Simulation summary

| Compound | Symmetry | Functional | Result |
|---|---|---|---|
| YThP2 | P4/mmm | r2SCAN meta-GGA | phonon-limited resistivity at 300 K along the best direction in r2SCAN 13.84 μΩ cm; ratio of the highest to the lowest resistivity by direction in r2SCAN 1.04; phonon-limited resistivity at 77 K by Ziman's formula in r2SCAN 1.88 μΩ cm; rise of the phonon-limited resistivity with temperature at 300 K in r2SCAN 0.38 % per K; Drude lifetime of the electrons at 300 K in r2SCAN 16.3 fs; plasma energy in r2SCAN 4.63 eV |
| K3Cu2S3 | P-62m | r2SCAN meta-GGA | phonon-limited resistivity at 300 K along the best direction in r2SCAN 45.16 μΩ cm; ratio of the highest to the lowest resistivity by direction in r2SCAN 192.33; phonon-limited resistivity at 77 K by Ziman's formula in r2SCAN 11.05 μΩ cm; rise of the phonon-limited resistivity with temperature at 300 K 0.36 % per K; Drude lifetime of the electrons at 300 K in r2SCAN 11.6 fs; plasma energy in r2SCAN 2.50 eV |
| PtBe | P4/mmm, tetragonal | r2SCAN meta-GGA | phonon-limited resistivity at 300 K along the best direction in r2SCAN 5.02 μΩ cm; ratio of the highest to the lowest resistivity by direction in r2SCAN 1.26; phonon-limited resistivity at 77 K by Ziman's formula in r2SCAN 0.99 μΩ cm; rise of the phonon-limited resistivity with temperature at 300 K in r2SCAN 0.384 % per K; Drude lifetime of the electrons at 300 K in r2SCAN 15.8 fs; plasma energy in r2SCAN 7.29 eV |
| CaSiH | R-3m, rhombohedral | r2SCAN meta-GGA | phonon-limited resistivity at 300 K along the best direction in r2SCAN 65.24 μΩ cm; ratio of the highest to the lowest resistivity by direction in r2SCAN 3.84; phonon-limited resistivity at 77 K by Ziman's formula in r2SCAN 9.27 μΩ cm; rise of the phonon-limited resistivity with temperature at 300 K 0.45 % per K; Drude lifetime of the electrons at 300 K in r2SCAN 15.4 fs; plasma energy in r2SCAN 1.92 eV |
| MgIr4Al3 | Cmmm | r2SCAN meta-GGA | phonon-limited resistivity at 300 K along the best direction in r2SCAN 1.58 μΩ cm; thermal conductivity of the electrons at 300 K 444 W/(m K) |
| rocksalt LaTe | - | r2SCAN meta-GGA | phonon-limited resistivity at 300 K along the best direction in r2SCAN 29.53 μΩ cm; ratio of the highest to the lowest resistivity by direction in r2SCAN 1; phonon-limited resistivity at 77 K by Ziman's formula in r2SCAN 6.49 μΩ cm; rise of the phonon-limited resistivity with temperature at 300 K in r2SCAN 0.34 % per K; Drude lifetime of the electrons at 300 K in r2SCAN 6.8 fs; plasma energy in r2SCAN 4.94 eV |
| RbPt4Si3 | P4/mmm, tetragonal | r2SCAN meta-GGA | phonon-limited resistivity at 300 K along the best direction in r2SCAN 15.77 μΩ cm; ratio of the highest to the lowest resistivity by direction in r2SCAN 2.77; phonon-limited resistivity at 77 K by Ziman's formula in r2SCAN 3.18 μΩ cm; rise of the phonon-limited resistivity with temperature at 300 K in r2SCAN 0.37 % per K; Drude lifetime of the electrons at 300 K 15.1 fs; plasma energy in r2SCAN 4.02 eV |
| Sc2TcAu | Fm-3m, cubic | r2SCAN meta-GGA | phonon-limited resistivity at 300 K along the best direction in r2SCAN 7.03 μΩ cm; ratio of the highest to the lowest resistivity by direction in r2SCAN 1; phonon-limited resistivity at 77 K by Ziman's formula in r2SCAN 0.98 μΩ cm; rise of the phonon-limited resistivity with temperature at 300 K in r2SCAN 0.372 % per K; Drude lifetime of the electrons at 300 K in r2SCAN 45.7 fs; plasma energy in r2SCAN 3.90 eV |
| NaPt3B | P6/mmm, hexagonal | r2SCAN meta-GGA | phonon-limited resistivity at 300 K along the best direction in r2SCAN 6.37 μΩ cm; ratio of the highest to the lowest resistivity by direction in r2SCAN 1.45; phonon-limited resistivity at 77 K by Ziman's formula in r2SCAN 1.53 μΩ cm; rise of the phonon-limited resistivity with temperature at 300 K in r2SCAN 0.365 % per K; Drude lifetime of the electrons at 300 K in r2SCAN 20.6 fs; plasma energy in r2SCAN 5.44 eV |
| Sc2RuPt | Fm-3m, cubic | r2SCAN meta-GGA | phonon-limited resistivity at 300 K along the best direction in r2SCAN 3.76 μΩ cm; ratio of the highest to the lowest resistivity by direction in r2SCAN 1; phonon-limited resistivity at 77 K by Ziman's formula in r2SCAN 0.54 μΩ cm; rise of the phonon-limited resistivity with temperature at 300 K in r2SCAN 0.37 % per K; Drude lifetime of the electrons at 300 K in r2SCAN 81.3 fs; plasma energy in r2SCAN 4.00 eV |
| PdBi | P63/mmc, hexagonal | r2SCAN meta-GGA | phonon-limited resistivity at 300 K along the best direction in r2SCAN 10.39 μΩ cm; ratio of the highest to the lowest resistivity by direction in r2SCAN 1.29; phonon-limited resistivity at 77 K by Ziman's formula in r2SCAN 2.48 μΩ cm; rise of the phonon-limited resistivity with temperature at 300 K in r2SCAN 0.34 % per K; Drude lifetime of the electrons at 300 K 8.8 fs; plasma energy in r2SCAN 7.05 eV |
| Zr5Pb3Te | P63/mcm | r2SCAN meta-GGA | phonon-limited resistivity at 300 K along the best direction in r2SCAN 42.35 μΩ cm; ratio of the highest to the lowest resistivity by direction in r2SCAN 2.01; phonon-limited resistivity at 77 K by Ziman's formula in r2SCAN 12.57 μΩ cm; rise of the phonon-limited resistivity with temperature at 300 K in r2SCAN 0.348 % per K; Drude lifetime of the electrons at 300 K in r2SCAN 17.5 fs; plasma energy in r2SCAN 2.10 eV |
| CaIr2Ge2 | I4/mmm | r2SCAN meta-GGA | phonon-limited resistivity at 300 K along the best direction in r2SCAN 10.76 μΩ cm; ratio of the highest to the lowest resistivity by direction in r2SCAN 1.84; phonon-limited resistivity at 77 K by Ziman's formula in r2SCAN 2.59 μΩ cm; rise of the phonon-limited resistivity with temperature at 300 K in r2SCAN 0.359 % per K; Drude lifetime of the electrons at 300 K in r2SCAN 16.8 fs; plasma energy in r2SCAN 4.34 eV |
| Li2PtH2 | I4/mmm, tetragonal | r2SCAN meta-GGA | phonon-limited resistivity at 300 K along the best direction in r2SCAN 6.18 μΩ cm; ratio of the highest to the lowest resistivity by direction in r2SCAN 27.39; phonon-limited resistivity at 77 K by Ziman's formula in r2SCAN 1.78 μΩ cm; rise of the phonon-limited resistivity with temperature at 300 K in r2SCAN 0.402 % per K; Drude lifetime of the electrons at 300 K 28.8 fs; plasma energy in r2SCAN 4.32 eV |
| Lu3AlN | Pm-3m, cubic | r2SCAN meta-GGA | phonon-limited resistivity at 300 K along the best direction in r2SCAN 24.18 μΩ cm; ratio of the highest to the lowest resistivity by direction in r2SCAN 1; phonon-limited resistivity at 77 K by Ziman's formula in r2SCAN 4.03 μΩ cm; rise of the phonon-limited resistivity with temperature at 300 K in r2SCAN 0.37 % per K; Drude lifetime of the electrons at 300 K 16.8 fs; plasma energy in r2SCAN 3.47 eV |
| AcGa2 | P6/mmm, hexagonal | r2SCAN meta-GGA | phonon-limited resistivity at 300 K along the best direction in r2SCAN 45.87 μΩ cm; ratio of the highest to the lowest resistivity by direction in r2SCAN 1.74; phonon-limited resistivity at 77 K by Ziman's formula in r2SCAN 11.40 μΩ cm; rise of the phonon-limited resistivity with temperature at 300 K in r2SCAN 0.343 % per K; Drude lifetime of the electrons at 300 K 6.3 fs; plasma energy in r2SCAN 3.80 eV |